Simulation summary

[HSE06-D3(BJ)//r2SCAN+rVV10] amorphous SiO2 with a surface OH concentration of 4.1 × 10¹⁴ cm⁻², etch step (*O)3SiF + HF(g) + H2O(g) → (*O)2SiF2 + *OH + H2O(g) (HF breaking the Si-O back bond, with H2O as the proton's relay), at a site where one Si atom starts bonded to F at 1.59, O at 1.60, O at 1.62, O at 1.63 Å, 1.45 nm² cell (remark: not checked against measurements; a better way to the gas may need less; one patch of a glass that a learned potential made; one site of one small amorphous model; the reference surface relaxed to a lower form; the surface is metastable, as it has a lower form): desorption energy (E_des) of the gas-phase product = 0.58 eV